formula & symmetry & system & functional & remark & net spin moment [μB per atom] & experiment \\
\hline
rhombohedral Ag$_2$RuBr$_6$ & No. 148 & 2D sheet, 1 layer & BEEF-vdW & - & 0.2 & - \\
(110)-oriented tetragonal TiCo$_2$Sn surface & No. 123 & 8.7 Å film & GGA-PBEsol & doubtful & 0.1 & - \\
Co$_3$Ga & - & thin film exposing the (100) face, about 7 Å thick & GGA-PBEsol & - & 1.0 & - \\
MnReIr8 & P4/m & - & WC & - & 0.3 & - \\
σ-Ni2P2O7 & P21/c & (010) surface, 9.8 Å film & BEEF-vdW & not the ground state & 0.4 & - \\
monoclinic Mn$_3$ReO$_6$ & No. 14 & - & GGA-PBEsol & not the ground state; doubtful & 1.0 & - \\
(001)-oriented orthorhombic NaCuF$_3$ surface & No. 62 & 10.7 Å film & PBEsol+U & doubtful: the run may have ended in a false, metastable or unconverged electronic or spin state & 0.0 & - \\
(101)-oriented tetragonal Mn$_2$FeAl$_3$ surface & No. 123 & 5.4 Å film & HSE & - & 1.7 & - \\
Nd2Cu2Cd & Cmmm & - & HSE & - & 1.4 & - \\
Rh2O3(II)-type Fe$_2$O$_3$ & No. 60 & - & LDA & - & 1.3 & Fe2O3 (γ): saturation moment per atom = 0.46 μB (0 K) \\
(100)-oriented monoclinic Ru$_2$Co$_3$ surface & No. 12 & 10.9 Å film & r²SCAN+rVV10 & - & 1.6 & - \\
(100)-oriented tetragonal Sr$_2$Mn$_3$As$_2$O$_2$ surface & No. 139 & 3.9 Å film & GGA-PBEsol & - & 1.2 & - \\
(100)-oriented monoclinic Fe$_2$Ni$_5$ surface & No. 12 & 5.0 Å film & r²SCAN & - & 1.4 & - \\
orthorhombic Mg$_3$DyY$_2$ZnSi$_2$ & No. 38 & - & GGA-PBEsol & - & 0.5 & - \\
(010)-oriented orthorhombic GdF$_3$ surface & No. 62 & 7.0 Å film & r²SCAN & - & 1.8 & - \\
K3CrH6 & Fm-3m & (110) surface, 8.9 Å film & BLYP & - & 0.3 & - \\
monoclinic MnFeCo$_4$Ni$_8$ & No. 8 & - & GGA-PBEsol & - & 1.1 & - \\
(010)-oriented orthorhombic Fe$_5$As surface & No. 65 & 11.8 Å film & HSE12s & - & 2.5 & - \\
(010)-oriented monoclinic Ag$_2$Cu$_2$TeO$_6$ surface & No. 12 & 8.8 Å film & r²SCAN & not the ground state & 0.2 & - \\
(110)-oriented cubic HfIrCoAl surface & No. 216 & 8.7 Å film & r²SCAN & - & 0.3 & - \\
(100)-oriented tetragonal Pt$_4$Ni$_3$Ga surface & No. 139 & 9.6 Å film & HSE12s & doubtful: the cells may be in different spin or electronic states, so their differences needn't come from the stated change & 0.6 & - \\
monoclinic Co$_5$Pt$_3$Ge$_4$ & No. 6 & - & GGA-PBEsol & - & 0.3 & - \\
Ti7WO16 & P1 & - & GGA-PBEsol & - & 0.1 & - \\
CuTa2O6 & Imm2 & (100) surface, 5.7 Å film & r²SCAN+D3(BJ)-ATM & - & 0.1 & - \\
NiAu & - & (001) film, about 14 Å thick, with Pd for the outermost Au & optB86b-vdW & - & 0.4 & - \\
tetragonal Gd$_2$CoAl$_4$Ge$_2$ & No. 139 & - & r²SCAN & - & 1.6 & - \\
(100)-oriented monoclinic Sn$_2$MnTe$_4$ surface & No. 12 & 6.8 Å film & GGA-PBEsol & - & 0.5 & - \\
Mn$_2$ZrGe$_2$ & - & thin film exposing the (100) face, about 8 Å thick (on the ordered crystal's own axes) & AM05 & - & 0.8 & - \\
rhombohedral SmTlSe$_2$ & No. 166 & - & PBEsol+U & - & 1.5 & - \\
(10-10)-oriented hexagonal Fe$_6$Ge$_2$P surface & No. 189 & 21.8 Å film & HSE & - & 1.7 & - \\
PtNi2 & - & (001) film, about 11 Å thick & HSE & doubtful: the cells may be in different spin or electronic states, so their differences needn't come from the stated change & 0.7 & - \\
(100)-oriented tetragonal USiS surface & No. 129 & 7.4 Å film & r²SCAN & - & 0.7 & - \\